Computed values

We ran r²SCAN on Hg4K3F12 in Im-3 and found that its K 3p orbital occupancy per atom is 6.0, its potassium 3p band centre (filled states only, Fermi level at zero) is -11.01 eV, its Hg 5d orbital occupancy per atom is 9.8, its mercury 5d band centre (filled states only, Fermi level at zero) is -4.50 eV, its F 2p orbital occupancy per atom is 5.7 and its fluorine 2p band centre (filled states only, Fermi level at zero) is -2.74 eV.
We ran r2SCAN+rVV10 on RhPtBi6 in C2/m and found that its calculated band gap with SOC is 0.00 eV.